Computed values

Formula, Symmetry, Functional, Cell volume per atom [Å3/atom]
YAu4Ge2, Cmmm, r2SCAN meta-GGA, 19.3
Tl2HgGeSe4, I-42m, r2SCAN+rVV10, 27.0